DFT results

1. Cs3F7Ru (space group P4/mbm, no. 127): r2SCAN DOS effective mass md* of the conduction band 8.3 m₀, effective density of states in the conduction band at 300 K 6e+20 cm^-3, energy offset of the next same-spin conduction band 0.00 eV, spin splitting between the conduction band edges 1.97 eV, hole DOS effective mass 19 m₀, 300 K effective density of valence-band states NV 2.1e+21 cm^-3
2. AsBe2P3Si2 (space group C2, no. 5): r2SCAN DOS effective mass md* of the conduction band 0.41 m₀, effective density of states in the conduction band at 300 K 6.7e+18 cm^-3, energy offset of the second conduction band from the first 0.23 eV, mh 0.41 m₀, hole DOS effective mass 1.3 m₀, 300 K effective density of valence-band states NV 3.6e+19 cm^-3